Calculations on the Li–Mn complex (Li$_{Ga}$–Mn$_{Ga}$) in wurtzite gallium(III) nitride (space group No. 186) (charge +1, spin 1/2, about Cs symmetry, nucleus: Ga with 4 N at 1.92 to 2.00 Å, 3.17 Å from the atom with the most spin, mean of 2 alike) with DD-PBE0 on HSE06 geometries (remark: the ground state is unsure; may not be the lowest state of this charge; may be spin-contaminated) yield a ⁶⁹Ga nuclear quadrupole coupling eQV_zz/h of 24.4 MHz and an integrated spin magnetization in the atom's Voronoi volume of 0.011 electrons.